DFT results

With harmonic transition-state theory on rev-vdW-DF2, we obtain for the reaction Ru(C2H5)Cp(CO)2* → Ru(C2H4)Cp(CO)2* + H* on Ru(0001) precovered with 10.1 O per nm² (1.59 nm² cell) (remark: this method missed its lab check on clean surfaces' barriers; any barrier to entering the layer is left out; may be too fast, as any rise to the separated fragments isn't counted) a log10 of the reactive sticking coefficient at 300 °C, neglecting site blocking by the layer of -1.5.

Calculations on AlH(CH3)F* dissociation to AlH(CH3)* + F* on the IrAl(110) surface exposing both Al and Ir with harmonic transition-state theory on RPBE//rev-vdW-DF2 (remark: the saddle has no imaginary mode on a rigid slab) yield a log10 of the probability of reaction per surface impingement from the gas at 300 °C of 0.0.

With harmonic transition-state theory on optB88-vdW//rev-vdW-DF2, we obtain for the elementary step NH3* → NH2* + H* on F-covered Mo(110) with 7.1 preadsorbed F atoms per nm² (1.12 nm² cell) (remark: the same calculation in rev-vdW-DF2 missed its lab check on clean surfaces' barriers; the barrier may be too high, as the path starts above the reactants' lowest state; the layer rearranges into a higher form than its reference, and a lower one may exist; any barrier to entering the layer is left out) a log10 of the reactive sticking coefficient at 300 °C, neglecting site blocking by the layer of -2.4.

With harmonic transition-state theory on RPBE//rev-vdW-DF2, we obtain for the dissociation of adsorbed RhCl(CO)2 into adsorbed Rh(CO)2 and Cl on NH-precovered Rh(111) (6.0 NH per nm²) (1.01 nm² cell) (remark: the barrier may be too high, as the path starts above the reactants' lowest state; the saddle has no imaginary mode on a rigid slab; may be too fast, as any rise to the separated fragments isn't counted) a log10 of the reactive sticking coefficient at 300 °C, neglecting site blocking by the layer of 0.0.

With harmonic transition-state theory on RPBE//rev-vdW-DF2, we obtain for the dissociation of adsorbed SiH3N(CH3)2 into adsorbed SiH2N(CH3)2 and H on Ni/Si-terminated NiSi(111) at a preadsorbed Si coverage of 2.6 nm⁻² (1.16 nm² cell) (remark: the saddle is mainly another motion than the bond's breaking; may be too fast, as any rise to the separated fragments isn't counted) a log10 of the probability of reaction per surface impingement from the gas at 300 °C of -11.5.

Calculations on the elementary step N2H4* → NH2NH* + H* on F-covered Ir(111) with 7.8 preadsorbed F atoms per nm² (1.03 nm² cell) with harmonic transition-state theory on rev-vdW-DF2 (remark: this method missed its lab check on clean surfaces' barriers; the barrier may be too high, as the path starts above the reactants' lowest state; any barrier to entering the layer is left out) yield a log10 of the reactive sticking coefficient at 300 °C, neglecting site blocking by the layer of 0.0.

Calculations on the reaction Al(acac)I2* → AlI2* + acac* on Al/Co-terminated CoAl(110) (acac: acetylacetonate) with harmonic transition-state theory on r²SCAN+rVV10//rev-vdW-DF2 (remark: the same calculation in rev-vdW-DF2 missed its lab check on barriers; the program warned about an electronic state; the barrier may be far too high, as the path may not begin at the reactant's lowest pose; the slab's lower magnetic state isn't used) yield a log10 of the probability of reaction per surface impingement from the gas at 300 °C of 0.0.

Calculations on the reaction TiF4* → TiF3* + F* on Si-terminated C54-TiSi2(111) precovered with 17.6 Ti per nm² (1.36 nm² cell) with harmonic transition-state theory on rev-vdW-DF2 (remark: this method missed its lab check on clean surfaces' barriers; the saddle has no imaginary mode on a rigid slab; may be too fast, as any rise to the separated fragments isn't counted) yield a log10 of the probability of reaction per surface impingement from the gas at 300 °C of 0.0.

Calculations on the reaction AlH(CH3)2* → AlH(CH3)* + CH3* on Al/Sc-terminated Al3Sc(111) precovered with 16.4 Al per nm² (1.16 nm² cell) with harmonic transition-state theory on optB88-vdW//rev-vdW-DF2 (remark: the same calculation in rev-vdW-DF2 missed its lab check on clean surfaces' barriers; the surface itself rearranges; counts from the reactant's rearranged layer) yield a log10 of the probability of reaction per surface impingement from the gas at 300 °C of 0.0.

Calculations on CH4* dissociation to CH3* + H* on the HfN(100) surface exposing both Hf and N with harmonic transition-state theory on optB88-vdW//rev-vdW-DF2 (remark: the same calculation in rev-vdW-DF2 missed its lab check on barriers) yield a log10 of the probability of reaction per surface impingement from the gas at 300 °C of -10.2.

Calculations on the reaction Si2H6* → 2 SiH3* on Si-terminated tetragonal MoSi2(112) precovered with 12.1 O per nm² (1.24 nm² cell) with harmonic transition-state theory on optB88-vdW//rev-vdW-DF2 (remark: the same calculation in rev-vdW-DF2 missed its lab check on clean surfaces' barriers; the layer has a lower arrangement that the search missed; the surface itself rearranges; the layer rearranges into a lower form than its reference; may include a further rebuilding of the surface; only an estimate, as no saddle converged) yield a log10 of the reactive sticking coefficient at 300 °C, neglecting site blocking by the layer of -17.3.